{"formula": "amorphous In-Ga-Zn oxide (In:Ga:Zn = 1:4:1)", "case": "O atom (bonded to 1 In, 2 Ga and 1 Zn at 1.87 to 2.33 Å), defect-free, quenched sample 8", "xc": "r²SCAN with semicore states", "remark": "such values missed their lab check; a learned potential made the glass; the sign means little, as η is near 1", "oxygen-17 quadrupolar coupling C_Q [MHz]": -3.49}
{"formula": "amorphous In-Ga-Zn-O (In:Ga:Zn = 3:1:1)", "case": "O atom (neighbours Ga at 1.90 Å (which has 4 O), In at 2.15 Å (5 O), In at 2.32 Å (6 O), In at 2.32 Å (6 O); 2.04 Å from the defect) at an O vacancy (charge +2; the missing O was bonded to 2 In and 1 Ga; nearest metals Ga at 1.8 Å, In at 2.0 Å, In at 2.5 Å, In at 3.4 Å and Zn at 3.5 Å)", "xc": "r2SCAN", "remark": "such values missed their lab check; a learned potential made the glass; includes a lasting rearrangement of the glass", "oxygen-17 quadrupolar coupling C_Q [MHz]": -2.70, "EFG asymmetry parameter η": 0.35}